Simulation summary

With scalar-relativistic r²SCAN, we obtain for a pair of neutral S and Cl atoms in vacuum (lowest electronic state identified) an energy of the next electron configuration found above the lowest at 0.15 Å separation of 0.08 eV, an energy of the next electron configuration found above the lowest at 0.2 Å separation of 0.53 eV, an energy of the next electron configuration found above the lowest at 0.25 Å separation of 0.49 eV, an energy of the next electron configuration found above the lowest at 0.3 Å separation of 0.49 eV, an energy of the next electron configuration found above the lowest at 0.7 Å separation of 0.16 eV and an energy of the next electron configuration found above the lowest at 0.8 Å separation of 0.84 eV.

With HSE06 on r²SCAN geometries, we obtain for a Ga atom (bonded to 5 O; 3.78 Å from the defect) at interstitial H (charge -1; as a hydroxyl; nearest metals Ga at 2.4 Å, Ga at 2.5 Å, In at 2.6 Å, Ga at 2.7 Å and In at 2.9 Å) in amorphous In-Ga-Zn-O (In:Ga:Zn = 1:4:1) (remark: such values missed their lab check; a learned potential made the glass; metals trap two of the electrons, and in HSE06 such forms are almost never as stable as charge +1; includes a lasting rearrangement of the glass) a C_Q(⁷¹Ga) of 19.2 MHz.

With r²SCAN+rVV10, we obtain for an O vacancy near the interface of amorphous HfO2 on monolayer MoS2 (2.1 Å inside amorphous HfO2 from interface 1, site coordinated by 3 Hf, Fermi level at the valence band maximum of single-layer MoS2, relative to O2 molecules) (remark: one site in one model; a lower structure may be missing; not checked against measurements) a formation energy for a defect charge of +2 of 0.60 eV.

Calculations on the aqueous cleavage of the Si-H bond of Si(SiH3)(PH2)(OH)-H (a cluster model of silicon with phosphorus) by OH⁻ (3 additional explicit water molecules, 1 M etchant, associative pathway, not the lowest path found) with PBE0-D3(BJ)/SMD//B3LYP-D4 (remark: this method missed its lab check) yield a Gibbs energy of activation at 25 °C taken as the largest increase from the reactants or any preceding minimum of 59.3 kJ/mol.

Calculations on N atom transfer from adsorbed CH3C(CH2)(CH3)N to the Si-terminated (112) surface of tetragonal MoSi2, leaving CH3C(CH2)CH3* with harmonic transition-state theory on RPBE//rev-vdW-DF2 (remark: the surface itself rearranges) yield a log10(k_f/s⁻¹) at 200 °C of 8.4, a log10(k_f/s⁻¹) at 300 °C of 9.4, a log10(k_f/s⁻¹) at 400 °C of 10.1 and a log10 of the reverse reaction rate per site in s⁻¹ at unit coverages and 300 °C of 9.1.

Calculations on Hg19Cs5 in I4/m, no. 87 (after r2SCAN structural relaxation) with LAK yield a G/A (ballistic) across (001) of 0.123 ×10¹⁵ S/m², a G/A (ballistic) across (100) of 0.188 ×10¹⁵ S/m², a G/A (ballistic) across (110) of 0.186 ×10¹⁵ S/m², a G/A (ballistic) across (101) of 0.164 ×10¹⁵ S/m² and a G/A (ballistic) across (111) of 0.172 ×10¹⁵ S/m².

With r²SCAN+rVV10 on rev-vdW-DF2 geometries, we obtain for an ordered monolayer of the carboxylic acid C19H38O2 (R-COOH → RCOO* + ½ H2, R = octadecyl) on clean Ir(111) (areal density 4.49 nm⁻², 2-molecule supercell) (remark: not checked against measurements; a thicker slab probably binds a little more strongly) a reaction energy per molecule relative to the uncoated surface and gas-phase molecules (negative = favorable) of -2.50 eV.

Calculations on the reaction MoO2Cl2 → MoOCl2* + O* at a full inhibitor layer of acetic acid (bound by AcOH → C2H3O2* + ½ H2; 7.4 per nm²) on clean W(110) (lateral cell area 1.48 nm², under 10 Pa of gas) with transition-state theory on optB88-vdW//r²SCAN+rVV10 (remark: not checked against measurements; from a constrained structure, not a true saddle; the adsorbed precursor is ionized, so this holds only at about one per cell; the inhibitors move aside, over an unknown barrier; the product can fall back, so it assumes a further step that takes 1 s; the top may be a constrained point on the way into the layer; with estimated vibrations) yield a base-10 logarithm of the per-site net rate in s⁻¹ at 250 °C, assuming no competing reactions of -21.7, a base-10 logarithm of the per-site net rate in s⁻¹ at 400 °C, assuming no competing reactions of -20.0 and a base-10 logarithm of the per-site net rate in s⁻¹ at 550 °C, assuming no competing reactions of -18.9.